Calculated properties

With PBEsol with a finer k-mesh on r2SCAN+rVV10 geometries, we obtain for a shorted capacitor of wurtzite Al0.67Sc0.33N (0001) on Mo(110) and under Ru(0001) (8 cation planes thick, ordered alloy with zigzag chains of the rarer cation, bcc Mo and hcp Ru strained to fit the film, abrupt single-domain model, at the bottom electrode) (remark: the same calculation in r2SCAN+rVV10 missed its lab check; includes any change in the interface's bonding) a change in the electron barrier on polarization switching (pointing away from the electrode minus toward it) of -0.26 eV.
With PBEsol with a finer k-mesh on r2SCAN+rVV10 geometries, we obtain for a PbTiO3(001) thin-film capacitor (polar tetragonal P4mm phase) with Co-terminated CoAl(001) electrodes at zero bias (short circuit) (16 cation planes thick, ending in TiO2 below and PbO above, CsCl-type CoAl strained to fit the film, abrupt single-domain model, at the top electrode) (remark: the same calculation in r2SCAN+rVV10 missed its lab check; carriers spilled into the film in r2SCAN+rVV10, so barriers and fields reflect a pinned band edge, not the interface; sensitive to spin; includes any change in the interface's bonding) a change in the electron barrier on polarization switching (pointing away from the electrode minus toward it) of 0.67 eV.
With LDA on r2SCAN+rVV10 geometries, we obtain for a short-circuited Pd(110)/Hf0.5Zr0.5O2(001)/Pd(110) capacitor with a polar Pca2_1 film (monodomain ordered-alloy ferroelectric 8 cation layers thick, fcc Pd constrained to its in-plane lattice, abrupt interfaces, polarization with respect to Fm-3m fluorite) (remark: the same calculation in r2SCAN+rVV10 missed its lab check; an electrode reconstructed; includes any change in the interface's bonding) a change in the electron barrier on polarization switching (pointing away from the electrode minus toward it) of -0.48 eV.
Calculations on a shorted capacitor of polar (Pca21) ZrO2 (001) between NiAl(110) electrodes (8 cation planes thick, CsCl-type NiAl strained to fit the film, abrupt single-domain model, polarization counted from cubic fluorite) with r2SCAN+rVV10 (remark: this method missed its lab check; the electrode is strained by up to 7.8%; an electrode reconstructed; includes any change in the interface's bonding) yield a change in the electron barrier on polarization switching (pointing away from the electrode minus toward it) of 0.25 eV and an effective screening length of 0.022 Å.
With r2SCAN+rVV10, we obtain for the Ag(111)/w-Ga0.67Sc0.33N(0001)/Ag(111) capacitor in short circuit (single-domain ordered-alloy slab with 8 cation planes, minority cations forming zigzag chains, fcc silver strained to fit the slab, atomically abrupt interfaces) (remark: this method missed its lab check; includes any change in the interface's bonding) a change in the electron barrier on polarization switching (pointing away from the electrode minus toward it) of 0.79 eV and an effective screening length of 0.032 Å.
Calculations on the Mo(110)/w-Al0.67Sc0.33N(0001)/Mo(110) capacitor in short circuit (8 cation planes thick, ordered alloy with zigzag chains of the rarer cation, bcc Mo strained to fit the film, abrupt single-domain model, with Ru in place of the metal of the electrode's first plane at its top interface, at the top electrode) with LDA on r2SCAN+rVV10 geometries (remark: the same calculation in r2SCAN+rVV10 missed its lab check; an electrode reconstructed; includes any change in the interface's bonding) yield a change in the electron barrier on polarization switching (pointing away from the electrode minus toward it) of 0.22 eV.
Calculations on the TiB2(0001)/w-Zn0.67Mg0.33O(0001)/TiB2(0001) junction in short circuit with Ti termination of both electrodes (8 cation planes thick, ordered alloy with zigzag chains of the rarer cation, AlB2-type TiB2 strained to fit the film, single domain) with LDA on r2SCAN+rVV10 geometries (remark: the same calculation in r2SCAN+rVV10 missed its lab check; the electrode is strained by up to 7.3%; an interface reacted; carriers spilled into the film in r2SCAN+rVV10, so barriers and fields reflect a pinned band edge, not the interface; includes any change in the interface's bonding) yield a change in the electron barrier on polarization switching (pointing away from the electrode minus toward it) of -1.34 eV.
With r2SCAN+rVV10, we obtain for (0001)-oriented wurtzite Al0.67Sc0.33N between short-circuited titanium-terminated TiN(111) electrodes (8 cation planes thick, ordered alloy with zigzag chains of the rarer cation, rock-salt TiN strained to fit the film, single domain, with Al in place of the metal of the electrode's first plane at its top interface, at the top electrode) (remark: this method missed its lab check; the electrode is strained by up to 5.6%; an interface reacted; includes any change in the interface's bonding) a change in the electron barrier on polarization switching (pointing away from the electrode minus toward it) of -1.07 eV and an effective screening length of -0.041 Å.
With PBEsol on r2SCAN+rVV10 geometries, we obtain for a shorted capacitor of polar (Pca21) Hf0.5Zr0.5O2 (001) between Rh(111) electrodes (8 cation planes thick, ordered alloy, fcc Rh strained to fit the film, abrupt single-domain model, polarization counted from cubic fluorite) (remark: the same calculation in r2SCAN+rVV10 missed its lab check; the electrode is strained by up to 5.4%; includes any change in the interface's bonding) a change in the electron barrier on polarization switching (pointing away from the electrode minus toward it) of -0.54 eV.
Calculations on a shorted capacitor of tetragonal (P4mm) PbZr0.5Ti0.5O3 (001) between TiN(001) electrodes (17 cation planes thick, ending in PbO, ordered alloy, rock-salt TiN strained to fit the film, abrupt single-domain model) with LDA on r2SCAN+rVV10 geometries (remark: the same calculation in r2SCAN+rVV10 missed its lab check; the electrode is strained by up to 5.5%; sensitive to spin; a band edge is near the Fermi level in r2SCAN+rVV10, so carriers may spill into the film; electrons in the film probably pin an interface's barrier; includes any change in the interface's bonding) yield a change in the electron barrier on polarization switching (pointing away from the electrode minus toward it) of -0.39 eV.
Calculations on a shorted capacitor of wurtzite Ga0.67Sc0.33N (0001) between Ta-ended TaC(111) electrodes (8 cation planes thick, ordered alloy with zigzag chains of the rarer cation, rock-salt TaC strained to fit the film, abrupt single-domain model) with PBEsol with a finer k-mesh on r2SCAN+rVV10 geometries (remark: the same calculation in r2SCAN+rVV10 missed its lab check; a band edge may be pinned at the Fermi level; includes any change in the interface's bonding) yield a change in the electron barrier on polarization switching (pointing away from the electrode minus toward it) of 0.79 eV.
With PBEsol on r2SCAN+rVV10 geometries, we obtain for a shorted capacitor of tetragonal (P4mm) PbZr0.5Ti0.5O3 (001) between Ru(0001) electrodes (11 cation planes thick, ending in PbO, ordered alloy, hcp Ru strained to fit the film, single domain) (remark: the same calculation in r2SCAN+rVV10 missed its lab check; an interface reacted; includes any change in the interface's bonding) a change in the electron barrier on polarization switching (pointing away from the electrode minus toward it) of -0.57 eV.